crystal  symmetry  system  theory  result  observed
delta-WN  -  -  DFT (PBEsol)  cell length a 2.847 Å; lattice constant c 2.878 Å  a = 2.899, c = 2.832 Å (MoC type, hexagonal)
NaLi2H3  P-3m1  K substituting for Na, 1 in 9  DFT (PBEsol)  cell length a 3.061 Å; lattice constant c 7.525 Å; average distance from the dopant site to its 6 nearest neighbors 2.449 Å; lattice volume change on a per-atom basis 2.812 %  -
rhombohedral CuAl  R-3m, rhombohedral  -  DFT (PBEsol)  cell length a 2.749 Å; lattice constant c 12.21 Å; ρ 5.641 g/cm3; ⟨d_NN⟩ 2.581 Å; shortest interatomic distance 2.581 Å  CuAl (η, C2/m): density 5.31 g/cm³
orthorhombic NbTiSi₄  F222, orthorhombic  -  DFT (PBEsol)  cell length a 4.782 Å; b-axis length 8.256 Å; lattice constant c 8.566 Å; ρ 4.971 g/cm3; ⟨d_NN⟩ 2.532 Å; shortest interatomic distance 2.516 Å  -
Mg4ZnO5  R-3m  Au substituting for Mg (site 2 of 2), 1 in 16  DFT (PBE)  cell length a 3.037 Å; lattice constant c 37.34 Å; average distance from the dopant site to its 6 nearest neighbors 2.300 Å; lattice volume change on a per-atom basis 2.725 %  -
Ti2HfCN2  Imm2  -  DFT (r2SCAN)  cell length a 3.102 Å; b-axis length 4.360 Å; lattice constant c 9.322 Å  -
CdNi2O4  I41/amd  -  DFT (PBE)  cell length a 5.933 Å; lattice constant c 8.970 Å; ρ 6.180 g/cm3; ⟨d_NN⟩ 1.981 Å; mean bond length at the Cd site for 4-fold coordination 2.170 Å  -
anti-NiAs-type NbN  -  C_N, 1 in 18  DFT (PBEsol)  cell length a 2.964 Å; lattice constant c 5.494 Å; average distance from the dopant site to its 6 nearest neighbors 2.186 Å; lattice volume change on a per-atom basis 0.216 %  -
rhombohedral Al₅P₄As  R3m, rhombohedral  -  DFT (LDA)  cell length a 3.877 Å; lattice constant c 47.48 Å  -
Ge3Si3N8  C2  B substituting for Ge (site 1 of 2), 1 in 6  DFT (PBE)  cell length a 9.345 Å; b-axis length 6.563 Å; lattice constant c 6.556 Å; average distance from the dopant site to its 4 nearest neighbors 1.599 Å; lattice volume change on a per-atom basis -4.022 %  -
monoclinic SnSi₂O₆  C2, monoclinic  -  DFT (PBEsol)  cell length a 9.197 Å; b-axis length 4.870 Å; lattice constant c 5.687 Å; ρ 3.532 g/cm3; ⟨d_NN⟩ 1.662 Å; mean bond length at the Sn site for 4-fold coordination 1.938 Å  -
CdHgSe2  P3m1  -  DFT (PBE)  cell length a 4.412 Å; lattice constant c 7.208 Å  -
cubic spinel In₂ZnO₄  -  Ge_In, 12.5% Ge  DFT (PBEsol)  cell length a 8.884 Å; average distance from the dopant site to its 6 nearest neighbors 1.976 Å; lattice volume change on a per-atom basis -1.130 %  -
orthorhombic BiCuSCl₂  Cmcm, orthorhombic  Se_S, 1 in 6  PBE+D3(BJ)  cell length a 4.022 Å; b-axis length 12.57 Å; lattice constant c 8.493 Å; average distance from the dopant site to its 2 nearest neighbors 2.397 Å; lattice volume change on a per-atom basis 1.285 %  -
orthorhombic Ag₂PAs₂Br  Pmn2₁, orthorhombic  -  DFT (PBE)  cell length a 3.719 Å; b-axis length 13.21 Å; lattice constant c 6.321 Å; ρ 5.097 g/cm3; ⟨d_NN⟩ 2.485 Å; shortest interatomic distance 2.344 Å  -
orthorhombic Zn₂MgS₂Se  F222, orthorhombic  -  DFT (PBE)  cell length a 5.626 Å; b-axis length 5.628 Å; lattice constant c 16.86 Å; ρ 3.709 g/cm3; ⟨d_NN⟩ 2.411 Å; mean bond length at the Mg site for 4-fold coordination 2.456 Å  -